Computed values

compound, space group, case, method, calculated VBM–CBM gap [eV], experimental value
HfSSe, -, 2D sheet, HSE06, 1.4, -
InAlAsSb, No. 160, uniaxially strained by -1.5% along [0001], r2SCAN, 0.4, -
LuGaO₃, No. 194, applied [0001]–[112̄0] shear of +0.75%, PBE, 2.2, -
Cd2SSe, P4/nmm, -, vdW-DF, 0.0, -
CdI2, -, "sheet, +2% biaxial strain in its plane", PBEsol, 2.5, -
Rb₂PtC₂, No. 164, -, MS2, 1.1, -
SrZrC₂I₂, No. 8, -, r2SCAN+rVV10, 0.0, -
Sc5In2N7, C2/m, -0.8% biaxial strain in the (010) plane, LDA, 0.8, -
MgB₂Br₈, No. 164, at a pressure of 8 GPa, HSE06@PBE, 2.7, -
MgZnO2, R3m, -0.75% biaxial strain in the (10-10) plane, PBEsol, 1.6, Mg0.5Zn0.5O (alloy): band gap 4.5 eV (film)
Cu₂BrI, No. 156, in the unit cell of Cu₂ClI, PBEsol, 0.7, -
Li₂Ni₃Ga, No. 166, under biaxial strain of +1% in the (101̄0) plane, PBEsol, 0.0, -
wurtzite MgTe, P63mc, "+3% uniaxial strain along [1-100], other dimensions held", HSE06@PBE, 3.1, "unstrained MgTe (β, wurtzite, P63mc): band gap 3.49 eV (direct)"
HfSnO4, P-3m1, -1% biaxial strain in the (0001) plane, HSE06@PBE, 3.9, -
La₂PbGeO₆, No. 123, -, HSE06, 0.0, -
W3NbS8, P-6m2, "+3% biaxial strain in the (0001) plane, other dimensions held", PBE+D3(BJ), 0.0, -
HfTiTe₄, No. 65, -, PBEsol, 0.0, -
TiO₂ (titania), No. 180, -, GLLB-SC, 5.7, "TiO2 (anatase, I41/amd): band gap 3.23 eV"
Ru2CoNiAl4, R-3m, +2.4% uniaxial strain along [0001], PBE, 0.0, -
CsCl-type cesium iodide, No. 221, -, PBE+D3(BJ), 3.9, band gap 6.4 eV (host lattice of activated phosphor)
SnGeSe₂, No. 26, -, GW (G₀W₀@PBEsol), 0.9, -
ZnGeO₂, No. 62, -, HSE06@PBE, 1.9, -
TaSiC₂, No. 160, in the unit cell of TiSiC₂, r2SCAN, 0.0, -
Zn2As2O7, C2/m, -, PBEsol, 1.9, -
zinc blende aluminium phosphide, No. 216, -, GW (G₀W₀@PBE), 2.3, "band gap 2.45 eV (300 K, indirect)"
Ti₁₂In₂TlSn, No. 187, uniaxially strained by +0.75% along [0001], PBE, 0.0, -
HfNbCN, No. 187, -, WC, 0.0, -
Ga₂BiSbSe₃Te₃, -, 2D sheet, LDA, 0.6, -
AgCuAl2, P4mm, -, LDA, 0.0, -
InAlPSb, Pmm2, on the lattice of InGaPSb, r2SCAN+rVV10, 0.5, -
Hf₂TaC₃, No. 164, -, revPBE, 0.0, -
W₂SSe₃, No. 164, -, r2SCAN+rVV10, 0.7, -